First-principles data

When a Zn atom (bonded to 5 O; 3.66 Å from the defect) at an O vacancy (charge 0; the missing O was bonded to 3 Ga; nearest metals Ga at 1.4 Å, Ga at 1.6 Å, Ga at 3.3 Å, Zn at 3.3 Å and Zn at 3.3 Å) in amorphous indium gallium zinc oxide with an atomic ratio of In:Ga:Zn = 1:3:2 is calculated with DFT (r2SCAN) (remark: not checked against measurements; a learned potential made the glass; with the core hole its sign may differ), the initial-state Zn 1s binding-energy shift (relative to its element's mean in the defect-free film) is 0.21 eV and the initial-state Zn 1s binding-energy shift (relative to the same atom without the defect) is 0.36 eV.

We ran optB88-vdW//rev-vdW-DF2 on CH3CH(CH3)O adsorbed on Ru(0001) (remark: the same calculation in rev-vdW-DF2 missed its lab check) and found that its formation energy (against CH4(g), H2O(g) and H2(g)) is 0.96 eV.

When a shorted MIM capacitor with a wurtzite Al0.67Sc0.33N(0001) dielectric and Rh(111) electrodes (8 cation planes thick, ordered alloy with zigzag chains of the rarer cation, fcc Rh strained to fit the film, abrupt single-domain model, at the interface that the polarization points away from) is calculated with r2SCAN+rVV10 (remark: not checked against measurements), the areal density of contacts from the film's N to the electrode's Rh is 14.5 per nm², the shortest length of contacts from the film's N to the electrode's Rh is 2.06 Å, the mean length of contacts from the film's N to the electrode's Rh is 2.21 Å, the areal density of contacts from the film's Al to the electrode's Rh is 14.5 per nm², the shortest length of contacts from the film's Al to the electrode's Rh is 2.64 Å and the mean length of contacts from the film's Al to the electrode's Rh is 2.89 Å.

We ran LAK on r2SCAN geometries on an O atom (bonded to 1 In and 2 Ga; 3.60 Å from the defect) at interstitial H (charge -1; as a hydroxyl; nearest metals Ga at 2.4 Å, Zn at 2.5 Å, Zn at 2.5 Å, Zn at 2.9 Å and Ga at 3.1 Å) in amorphous InGaZnO4 of low density (5.53 g/cm³) (remark: such values missed their lab check; a learned potential made the glass; it may ionize in a larger cell; metals trap two of the electrons, and in HSE06 such forms are almost never as stable as charge +1; includes a lasting rearrangement of the glass) and found that its quadrupole coupling C_Q of ¹⁷O is 4.74 MHz.

We ran optB88-vdW//r2SCAN+rVV10 on MoCl5 adsorbed on a full inhibitor layer of pivalic acid (bound by tBuCOOH → C5H9O2* + ½ H2; 3.9 per nm²), less one molecule per cell, on bare TiN(100) surface (slab cell with a surface area of 1.78 nm²) (remark: not checked against measurements; the adsorbed precursor is ionized, so this holds only at about one per cell) and found that its molecular adsorption energy (negative if bound) is -1.54 eV.

We ran LAK ΔSCF on r2SCAN geometries on an O atom (neighbours Ga at 1.86 Å (which has 4 O), Ga at 1.90 Å (4 O), In at 2.14 Å (6 O)) in amorphous indium-gallium oxide (3:1 In:Ga) (defect-free, melt-quenched sample 1) (remark: not checked against measurements; a learned potential made the glass) and found that its core-level O 1s binding-energy shift (relative to its element's mean in the defect-free film) is 0.42 eV.

When the reaction Sr(acac)2* → Sr vacancy + Sr(acac)2(g) at a top Sr atom (originally bonded to 7 F) on SrF2(111) (1.29 nm² cell) is calculated with RPBE//r2SCAN+rVV10 (remark: not checked against measurements; crowded by its periodic images), the desorption energy of the etch product is 1.74 eV.

We ran a mean-field microkinetic model on r2SCAN+rVV10//rev-vdW-DF2 (worse than guessing on published processes) on thermal ALD of IrAl on Al/Ir-terminated IrAl(110) from IrCp(CO)2, then Al(CH3)3 (doses: 10 Pa for 2 s then 100 Pa for 10 s, with 5 s purges) (remark: this model missed its lab check; the model has no sink for the precursor's carbon, so any that stays limits growth; no growth of IrAl, with solid C favoured; that may be false, as this functional puts deposition too far uphill; not yet steady) and found that its net Al growth per cycle (200 °C) is 0.00 atoms/nm², its net Ir growth per cycle (200 °C) is 0.00 atoms/nm², its net Al growth per cycle (300 °C) is 0.0099 atoms/nm² and its net Ir growth per cycle (300 °C) is 0.00 atoms/nm².

We ran HSE06-D3(BJ)//r2SCAN+rVV10 on the etch step *AlF + *N + HF(g) + H2O(g) → *AlF-F + *N-H + H2O(g) (HF splitting its H-F bond over AlF and N, with H2O as the proton's relay) on AlN(10-10), with one F on each top Al and one H on each top N (0.93 nm² cell) (remark: not checked against measurements) and found that its activation barrier (from the adsorbed state) is 2.45 eV, its transition-state energy (relative to the separated reactants) is 1.32 eV and its reverse barrier (from the adsorbed products) is 0.32 eV.

We ran rev-vdW-DF2//r2SCAN+rVV10 on the etch step (*N)2(*NH)SiF + HCl(g) → (*N)2SiClF···*NH2 (HCl adding across the Si-N back bond (to *NH)) on β-Si3N4(0001) with a mixed termination of 6.0 OH nm⁻² and 6.0 NH nm⁻² (1.50 nm² slab model) (remark: r2SCAN+rVV10 missed its lab check on barriers; the surface is metastable, as it has a lower form) and found that its activation barrier (from the adsorbed state) is 1.02 eV, its transition-state energy (relative to the separated reactants) is 0.79 eV, its reverse barrier (from an intermediate) is 0.26 eV and its overall barrier (largest rise from any state to a later one) is 1.02 eV.

When a neutral Al atom interacting with a neutral Ba atom in vacuum (lowest-lying electronic state obtained) is calculated with scalar-relativistic r2SCAN, the energy of the next electron configuration found above the lowest (2.4 Å apart) is 0.24 eV and the energy of the next electron configuration found above the lowest (2.6 Å apart) is 0.62 eV.

When the aqueous cleavage of the Si-Ge bond of SiH2(GeH3)-GeH3 (a cluster model of SiGe) by water (helped by F⁻) (3 further explicit waters, etchant at 1 mol/L, direct path with no adduct) is calculated with ωB97M-V/SMD//B3LYP-D4 (remark: this method missed its lab check; the change with temperature is unreliable; ωB97M-V's barriers for Ge and SiGe are far above those from measured etch rates), the Gibbs energy barrier at 80 °C (largest rise from the reactants or any minimum reached first) is 99.3 kJ/mol and the log10 of the Eyring rate per bond in s⁻¹ (80 °C, 1 mol/L of etchant) is -1.8.

When an O atom (bonded to 3 In and 1 Zn at 1.93 to 2.41 Å) in amorphous In-Ga-Zn oxide (In:Ga:Zn = 2:1:2) (defect-free, quenched sample 2) is calculated with r2SCAN with semicore states (remark: such values missed their lab check; a learned potential made the glass), the quadrupole coupling C_Q of ¹⁷O is 3.68 MHz.

We ran r2SCAN+rVV10 on the 180° domain wall on (100) in polar orthorhombic (Pca21) Hf0.5Zr0.5O2 (with the tetragonal pattern kept and the polar layers in register, cations ordered in planes that alternate along c, at -2% biaxial strain across the polar axis) (remark: not checked against measurements) and found that its change in polarization across the wall (with oxygen staying in its cation tetrahedron) is 120.7 μC/cm² and its expansion across the wall is 0 pm.

When a neutral P atom interacting with a neutral Ru atom in vacuum (spin-polarized (unrestricted), lowest state found) is calculated with scalar-relativistic Hartree-Fock (remark: unlike r2SCAN's), the net number of unpaired spins (1.4 Å apart) is 3, the net number of unpaired spins (1.5 Å apart) is 3, the net number of unpaired spins (1.6 Å apart) is 3, the net number of unpaired spins (1.8 Å apart) is 5 and the net number of unpaired spins (2 Å apart) is 5.

We ran CCSD(T)//ωB97X-D3(BJ) on gaseous WHCl2 (name: dichlorohydridotungsten) (remark: not checked against measurements) and found that its vertical ionization energy is 8.36 eV, its adiabatic ionization energy is 8.11 eV, its vertical electron affinity is 1.42 eV, its adiabatic electron affinity is 1.81 eV and its anion vertical detachment energy is 2.23 eV.